Simulation summary

r2SCAN predicts that an O atom (bonded to 1 In, 1 Ga and 1 Zn; 2.35 Å from the defect) at interstitial H (charge +1; as a hydroxyl; nearest metals Zn at 2.4 Å, In at 2.6 Å, In at 2.9 Å, In at 3.1 Å and Ga at 3.2 Å) in a-InGaZnO<sub>4</sub> at a low density of 5.24 g/cm³ (remark: not checked against measurements; a learned potential made the glass; without the cell's charged background, about 0.2 eV higher per unit of positive charge; with the core hole its sign may differ) has an initial-state oxygen 1s core-electron binding energy minus its mean value in the film without defects of 0.22 eV and a change in the atom's initial-state O 1s binding energy on introducing the defect of 0.26 eV.